| crystal | space group | system | theory | remark | CQ(⁷⁵As) [MHz] | electric field gradient asymmetry parameter |
|---|---|---|---|---|---|---|
| zinc-blende GaAs | F-43m | Au on Ga's site, charge +1, spin 3/2, about C3v symmetry, nucleus: As with 3 Ga at 2.45 to 2.46 Å and 1 Au at 2.52 Å, 2.52 Å from the atom with the most spin, mean of 3 alike | HSE06 hybrid DFT | the ground state is unsure; rough, as it's sensitive to the k-mesh | 56.0 | 0.08 |